When Zr2LaNaO6 [P4/mmm] (at 9 GPa) is calculated with GGA-PBE (remark: doubtful), the lattice parameter a is 4.025 Å, the lattice constant c is 8.243 Å, the average nearest-neighbor distance ⟨d_NN⟩ is 2.184 Å and the mean bond length between the Zr site and its 6 nearest neighbours is 2.044 Å. When MAX-phase GaTa2C (-1% uniaxial strain along [0001]) is calculated with GGA-PBE, the lattice parameter a is 3.133 Å, the lattice constant c is 13.49 Å, the ρ_calc is 12.85 g/cc, the average nearest-neighbor distance ⟨d_NN⟩ is 2.340 Å, the shortest C–X distance (X in the first shell) is 2.182 Å and the distance from C to its farthest first-shell neighbor is 2.182 Å. Experimentally, unstrained GaTa2C (MAX phase, P63/mmc) has a = 3.1, c = 13.57 Å. Experimentally, unstrained GaTa2C (P63/mmc) has a density of 13.05 g/cm³ (theoretical density from lattice parameters). When Tl3AsSe2S [Cm] (+1.5% biaxial strain in the (001) plane) is calculated with GGA-PBEsol, the lattice parameter a is 7.381 Å, the lattice constant b is 9.729 Å, the lattice constant c is 6.053 Å, the ρ_calc is 7.593 g/cc, the average nearest-neighbor distance ⟨d_NN⟩ is 2.648 Å and the shortest As–X distance (X in the first shell) is 2.251 Å. We ran GGA-PBEsol on cesium copper trichloride (CsCuCl3) [P63/mmc] and found that its lattice parameter a is 7.041 Å, its lattice constant c is 5.856 Å, its ρ_calc is 4.000 g/cc and its average nearest-neighbor distance ⟨d_NN⟩ is 2.633 Å. When CsCuCl3 (P63/mmc) is measured, a = 7.245, c = 6.15 Å (α, hexagonal perovskite, 466 K). When Mo2CrNaO8 [C2/c] is calculated with PBE+U, the lattice parameter a is 9.597 Å, the lattice constant b is 11.65 Å, the lattice constant c is 5.029 Å and the ∠(a, c) of the conventional cell is 91.40 deg. We ran GGA-PBE on Y2ScNbO7 [Cm] and found that its lattice parameter a is 6.829 Å, its lattice constant b is 9.579 Å, its lattice constant c is 5.498 Å, its ρ_calc is 4.018 g/cc, its average nearest-neighbor distance ⟨d_NN⟩ is 1.979 Å and its ∠(a, c) of the conventional cell is 100.6 deg. When HgZn3Te4 [P-43m] (at 2 GPa) is calculated with GGA-PBEsol, the lattice parameter a is 6.104 Å, the ρ_calc is 6.625 g/cc, the average nearest-neighbor distance ⟨d_NN⟩ is 2.626 Å and the mean bond length between the Zn site and its 4 nearest neighbours is 2.607 Å. We ran GGA-PBE on hcp lithium [P63/mmc] and found that its lattice parameter a is 3.063 Å, its lattice constant c is 4.993 Å, its ρ_calc is 0.568 g/cc and its average nearest-neighbor distance ⟨d_NN⟩ is 3.059 Å. Measurements on it find a = 3.111 Å (β (A3, hcp), below 78 K) and a density of 0.544 g/cm³ (hcp, 78 K, X-ray diffraction). We ran GGA-PBEsol on TiHfSr2O6 [P4/mmm] and found that its lattice parameter a is 4.019 Å, its lattice constant c is 7.966 Å, its ρ_calc is 6.423 g/cc and its average nearest-neighbor distance ⟨d_NN⟩ is 2.129 Å. We ran GGA-PBEsol on Co4ZrSrAs4 [C2/m] (no spin) and found that its lattice parameter a is 10.70 Å, its lattice constant b is 3.899 Å, its lattice constant c is 7.823 Å, its ρ_calc is 7.787 g/cc and its average nearest-neighbor distance ⟨d_NN⟩ is 2.413 Å. We ran r²SCAN on MoNbCSi [R3m] and found that its lattice parameter a is 3.129 Å, its lattice constant c is 19.28 Å, its ρ_calc is 6.974 g/cc, its average nearest-neighbor distance ⟨d_NN⟩ is 2.272 Å, its shortest C–X distance (X in the first shell) is 2.114 Å and its distance from C to its farthest first-shell neighbor is 2.174 Å. We ran r2SCAN+rVV10 on W2SSeTe2 [P3m1] and found that its lattice parameter a is 3.386 Å, its lattice constant c is 13.56 Å, its ρ_calc is 9.051 g/cc and its average nearest-neighbor distance ⟨d_NN⟩ is 2.566 Å. We ran GGA-PBEsol on Cu8Ag6PtNi [Pm] (-2.4% biaxial strain in the (010) plane) and found that its lattice parameter a is 4.554 Å, its lattice constant b is 2.783 Å, its lattice constant c is 16.92 Å, its ρ_calc is 10.95 g/cc, its average nearest-neighbor distance ⟨d_NN⟩ is 2.531 Å and its shortest Pt–X distance (X in the first shell) is 2.517 Å. We ran GGA-PBE on bismuth niobate (BiNbO4) [Pmn21] and found that its lattice parameter a is 3.972 Å, its lattice constant b is 5.878 Å, its lattice constant c is 9.230 Å, its ρ_calc is 5.639 g/cc and its average nearest-neighbor distance ⟨d_NN⟩ is 1.950 Å. Measurements on BiNbO4 (phase not stated) find a density of 7.297 g/cm³ (from XRD lattice parameters). We ran r²SCAN on SnAl2Ga2O8 [C2/m] (+1% biaxial strain in the (100) plane) and found that its lattice parameter a is 11.88 Å, its lattice constant b is 3.085 Å, its lattice constant c is 9.561 Å, its ρ_calc is 5.005 g/cc, its average nearest-neighbor distance ⟨d_NN⟩ is 1.847 Å and its shortest Ga–X distance (X in the first shell) is 1.935 Å. When ZnCdS2 [P-4m2] (+1% uniaxial strain along [110]) is calculated with DFT-LDA, the lattice parameter a is 3.902 Å, the lattice constant c is 5.584 Å, the ρ_calc is 4.726 g/cc, the average nearest-neighbor distance ⟨d_NN⟩ is 2.359 Å, the shortest Cd–X distance (X in the first shell) is 2.487 Å and the distance from Cd to its farthest first-shell neighbor is 2.487 Å.